Calculated properties

transition-state theory on optB88-vdW//r2SCAN+rVV10 predicts that the reaction MoOCl4 → MoOCl3* + Cl* at a full inhibitor layer of trimethoxy(propyl)silane (bound by Si(nPr)(OMe)3 → SiC5H13O2* + CH2O* + ½ H2; 2.0 per nm²) on bare W(110) (1.48 nm² cell, gas at 10 Pa) (remark: not checked against measurements; a product has no bond to the surface, and might desorb; each molecule is taken to wait as the bound ion; the adsorbed precursor is ionized, so this holds only at about one per cell; the inhibitors move aside, over an unknown barrier; the product can fall back, so it assumes a further step that takes 1 s; with estimated vibrations) has a log10 of the net rate per site in s⁻¹, ignoring competing reactions (250 °C) of -2.3, a log10 of the net rate per site in s⁻¹, ignoring competing reactions (400 °C) of -2.1 and a log10 of the net rate per site in s⁻¹, ignoring competing reactions (550 °C) of -1.9.
r2SCAN meta-GGA gives InP (space group F-43m) doped with Si to 1.2×10²¹ cm⁻³ (6.25% substitution of P) (neutral dopant repeated periodically, cell clamped at the dopant-free r2SCAN+rVV10 lattice, SO coupling ignored) (remark: not checked against measurements) a shift on doping of the lowest level into which the valence band edge splits of -0.625 eV, a spectral weight of the lowest level into which the valence band edge splits of 11 %, a shift on doping of the second-lowest level into which the valence band edge splits of 0.232 eV and a spectral weight of the second-lowest level into which the valence band edge splits of 88 %.
r2SCAN meta-GGA predicts that substitutional Sn on the Ga site plus added F near the a-SiO$_2$/a-InGaZnO$_4$ heterointerface (interface model 2) (in the amorphous InGaZnO$_4$, 2.5 Å away from interface 1) (remark: one site in one model; one charge is only metastable; the glass itself may hold the carrier; includes a wider rearrangement of the stack; its depth differs with its charge; the same calculation in HSE06 missed its lab check) has a transition level above valence band of amorphous InGaZnO4 (+2/+1) of 1.94 eV and a transition level above valence band of amorphous InGaZnO4 (+2/0) of -0.37 eV.
HSE06-D3(BJ)//r2SCAN+rVV10 predicts that the reaction O-H* + HfCl4 → O-HfCl3* + HCl at a full inhibitor layer of HCOOH (bound by HCOOH + OH* → CHO2* + H2O; 4.1 per nm²), less one molecule per cell, on a-SiO$_2$ (4.1 OH/nm²) (in-plane cell area 1.45 nm²) (remark: not checked against measurements; one patch of a glass that a learned potential made; the slab has a lower form) has a transition-state energy (relative to the separated reactants) of -0.37 eV, an activation barrier (from the adsorbed state) of 0.70 eV, a shift of the transition-state energy by the inhibitor (inhibited less uninhibited surface, each at its best site) of 0.36 eV, a reaction energy (from the separated reactants to the adsorbed products) of -0.72 eV and a reaction energy (from the separated reactants to the separated products) of -0.34 eV.
r2SCAN meta-GGA predicts that the (-131) twin boundary in monoclinic HfO2 (remark: not checked against measurements) has a work of separation of 2.65 J/m².
r2SCAN meta-GGA predicts that a Zn atom (bonded to 4 O; 2.80 Å from the defect) at an O vacancy holding one H (charge +1; as H on metal; the missing O was bonded to 3 In and 1 Ga; nearest metals In at 2.2 Å, In at 2.3 Å, Zn at 2.8 Å, In at 2.8 Å and Ga at 3.3 Å) in amorphous In-Ga-Zn oxide (In:Ga:Zn = 4:1:1) (remark: not checked against measurements; a learned potential made the glass; without the cell's charged background, about 0.2 eV higher per unit of positive charge; with the core hole its sign may differ) has an initial-state Zn 1s binding-energy shift (relative to its element's mean in the defect-free film) of 0.10 eV and an initial-state Zn 1s binding-energy shift (relative to the same atom without the defect) of 0.21 eV.
r2SCAN with semicore states gives a Ga atom (bonded to 4 O at 1.81 to 1.93 Å) in non-crystalline InGaZnO$_4$ formed by cooling at 270 kelvin per picosecond (melt-quench model no. 6, without defects) (remark: such values missed their lab check; a learned potential made the glass) a quadrupole coupling C_Q of ⁷¹Ga of 18.6 MHz.
r2SCAN meta-GGA predicts that the $\mathrm{In_{Si}}$–$\mathrm{V_{Si}}$ center in silicon-I (total magnetic moment 0 μB for q = +1 and 1 μB for q = 0) (remark: it has rearranged away from the named sites; such values missed their lab check) has a relaxation energy (charge +1, from the geometry of charge 0) of 0.02 eV, a Huang Rhys factor (charge +1, from the geometry of charge 0) of 0.71, an effective phonon energy (charge +1, along the +1/0 configuration coordinate) of 29 meV, a relaxation energy (charge 0, from the geometry of charge +1) of 0.02 eV, a Huang Rhys factor (charge 0, from the geometry of charge +1) of 0.70 and an effective phonon energy (charge 0, along the +1/0 configuration coordinate) of 29 meV.
rev-vdW-DF2 gives Hf(N(CH3)2)2 adsorbed on Si-terminated HfSi(210) (axes b < c < a) a shortest bond from adsorbate Hf to surface Si of 2.53 Å, a shortest bond from adsorbate Hf to surface Hf of 3.04 Å, a shortest bond from adsorbate N to surface Hf of 2.37 Å, a longest Hf-N bond length within the adsorbate of 2.19 Å, a C-N bond length within the adsorbate of 1.47 Å and a longest Hf-C bond length within the adsorbate of 2.70 Å.
RPBE//rev-vdW-DF2 predicts that RuO3 adsorbed on Ru(10-15) (remark: the same calculation in rev-vdW-DF2 missed its lab check) has an adsorption energy (negative if bound) of -4.82 eV and a formation energy (against Ru(s), H2O(g) and H2(g)) of 0.70 eV.
transition-state theory on r2SCAN-D4//PBE0-D3(BJ) gives the gas-phase reaction SiMe3(NC4H8) + H2O → SiMe3(OH) + pyrrolidine (NC4H8: pyrrolidino) (remark: not checked against measurements; the barrier from the reactants' complex may be much higher) a log10 of the rate per molecule in s⁻¹ under 100 Pa of the co-reactant (200 °C) of -6.2, a log10 of the rate per molecule in s⁻¹ under 100 Pa of the co-reactant (300 °C) of -4.8 and a log10 of the rate per molecule in s⁻¹ under 100 Pa of the co-reactant (400 °C) of -3.8.
PBE0-D3(BJ)//ωB97X-D3(BJ) predicts that the gas-phase dissociative ionization e⁻ + C5Me5 → C10H14 (SMILES C=C1C(C)=C(C)C(C)=C1C) + H⁺ + 2 e⁻ (parent molecule: pentamethylcyclopentadienyl radical) (remark: not checked against measurements) has a thermochemical threshold energy at 0 K of 15.90 eV.
HISS predicts that a Si dangling bond (backed by two Ge and one O) near the interface of HfO2/SiO2 on Si0.75Ge0.25(001) strained to Si (0.4 Å into the Si0.75Ge0.25 from interface 4, the lower (001) face of Si0.75Ge0.25 against SiO2, total charge 0, reaction: among the atoms of Si• + H2S, a step that breaks Hf-S and forms Si-S and Hf-H) (remark: one path at one site in one model; not checked against measurements) has a reaction energy (final less initial state) of 0.55 eV.
harmonic transition-state theory on r2SCAN+rVV10//rev-vdW-DF2 gives the reaction RhCl(CO)* → Rh(CO)* + Cl* on Rh(111) (remark: the same calculation in rev-vdW-DF2 missed its lab check on barriers; the slab's lower magnetic state isn't used) a log10 of the forward rate constant in s⁻¹ (200 °C) of 8.0, a log10 of the forward rate constant in s⁻¹ (300 °C) of 8.8, a log10 of the forward rate constant in s⁻¹ (400 °C) of 9.4 and a log10 of the backward rate constant in s⁻¹ (300 °C, per site at unit coverages) of 11.5.
B2GP-PLYP-D3(BJ)//ωB97X-D3(BJ) predicts that gaseous MoCp2Me (name: bis(cyclopentadienyl)(methyl)molybdenum) (remark: not checked against measurements; a ground state's spin is unsure) has an adiabatic ionization energy of 5.86 eV.
a collision-limit estimate on ωB97M(2)//PBE0-D3(BJ) gives the gas-phase reaction Ti(OMe)3(SMe) → Ti(OMe)3 + SMe (remark: not checked against measurements) a log10 of an upper bound on the high-pressure rate constant in s⁻¹ (200 °C) of -11.3, a log10 of an upper bound on the high-pressure rate constant in s⁻¹ (300 °C) of -5.7 and a log10 of an upper bound on the high-pressure rate constant in s⁻¹ (400 °C) of -1.8.
HSE06 hybrid DFT predicts that the $\mathrm{V_{O}}$–$\mathrm{V_{Sc}}$ center in cubic scandium oxide in Ia$\bar{3}$, cubic (most stable geometry for each charge state) (remark: not checked against measurements) has a lowest principal value of the elastic dipole (positive if it expands the crystal) (charge -3, Fermi level at the valence band top) of 7.9 eV, a middle principal value of the elastic dipole (positive if it expands the crystal) (charge -3, Fermi level at the valence band top) of 8.3 eV and a highest principal value of the elastic dipole (positive if it expands the crystal) (charge -3, Fermi level at the valence band top) of 16.1 eV.
r2SCAN+rVV10 predicts that one H2O molecule in amorphous HfSiO4 (at one cell's lowest site, centred 2.52 Å from the nearest atom of the undisturbed glass, closest contact H to O 2.16 Å, at rest) (remark: a learned potential made the glass; for the intact gas, which may also react with the glass) has a Bader charge of the molecule of 0.03 e, a longest bond length in the molecule of 0.978 Å, a largest displacement of an atom of the glass of 0.22 Å and a strain energy of the glass of 0.28 eV.
r2SCAN+rVV10 predicts that Hf$_{0.5}$Zr$_{0.5}$O$_2$:Ti (Pca2₁, Ti on 12.5% of cation sites) ((111) film with ε$_{xx}$ = ε$_{yy}$ = 0% in the film plane, one quasirandom Hf$_{14}$Zr$_{14}$Ti$_4$O$_{64}$ supercell, monodomain, index 1 for the long axis, index 3 for the polarization direction relative to fluorite) (remark: not checked against measurements) has a piezoelectric constant d33,f of a clamped film (along its normal) of -3.86 pm/V.
DD-r2SCAN gives the $\mathrm{Cd_{Si}}$ defect in β-silicon nitride in P6$_3$/m, hexagonal (total magnetic moment 1 μB for q = +1 and 2 μB for q = 0) (remark: the spin is unsure; a lower electronic state was found; such values missed their lab check) a vertical emission energy if radiative (electron capture at charge +1) of 2.33 eV and a vertical photoionization energy (hole release from charge +1) of 4.62 eV.
HSE06 on r2SCAN geometries gives an O atom (bonded to 3 In; 3.76 Å from the defect) at an O vacancy holding one H (charge +1; as H on metal; the missing O was bonded to 4 In; nearest metals In at 2.1 Å, In at 2.2 Å, In at 2.3 Å, In at 3.0 Å and Ga at 3.3 Å) in amorphous In-Ga mixed oxide with a molar In-to-Ga ratio of 3:1 (remark: such values missed their lab check; a learned potential made the glass) a quadrupole coupling C_Q of ¹⁷O of 3.78 MHz.
r2SCAN with HSE06 band edges gives the $\mathrm{As_{i}}$ defect in wurtzite zinc oxide in P6$_3$mc, hexagonal (remark: a lower state may be missing; such peaks were too low in GaN) an emission peak if radiative (hole capture at charge +1) of 1.03 eV.
r2SCAN+rVV10 predicts that a single Ti adatom on uncoated TiN(100) (remark: this method missed its lab check on barriers; the program warned about an electronic state) has a hopping diffusion barrier in the easiest direction of 0.382 eV.
r2SCAN+rVV10 with HSE06 band edges predicts that the $\mathrm{Mg_{i}}$ defect in cristobalite-like germanium diselenide in I$\bar{4}$2d, tetragonal (remark: a lower state may be missing) has a transition level above valence band (+2/0) of 1.37 eV and a transition level below conduction band (+2/0) of 1.00 eV.